Task: estimate the PBEsol result for Ge5SSe3Te (R3m) (at 8 GPa).
Answer: mean atomic volume 19.7 Å³ per atom

Q: What does r2SCAN give for Ag1 Al1 Ni2 Te4 (I-42m) (in the unit cell of AgZn2AlTe4)?
A: The N(E) within ~0.2 eV of EF is 0.799 states/eV per atom, the Voigt–Reuss–Hill shear modulus is 15.10 GPa, the VRH Young's modulus is 39.32 GPa, the elastic modulus C11 is 47.56 GPa, the elastic modulus C12 is 23.88 GPa and the elastic modulus C13 is 27.64 GPa.

Q: What does SCAN give for Rb2Na3Br5 (C2/m) (remark: doubtful: it includes the strain energy of another functional's geometry)?
A: The E_form is -1.95 eV atom⁻¹.

Task: estimate the WC result for Se1 Sn3 Te2 (I4/mmm) (uniaxial [001] strain of +1.5%).
Answer: mean atomic volume 30.5 Å³ per atom

Q: What does LAK give for Ag6 In1 Sn1 (P-6m2)?
A: The N(E) within ~0.2 eV of EF is 0.281 states/eV per atom.

Q: What does PBEsol give for Cu3 Ti2 (I4/mmm)?
A: The N(E) within ~0.2 eV of EF is 0.918 states/eV per atom, the spin polarization near the Fermi level is -3.75 % and the max. atomic spin moment ms is 0.263 μB.

Q: What does GW (G₀W₀@PBE) give for LaYAl2O6 (Imm2)?
A: The calculated bandgap is 5.97 eV.

Q: What does r2SCAN+D3(BJ)-ATM give for C12H4F4Cl2Se2 (P-1)?
A: The E_form is -0.32 eV atom⁻¹.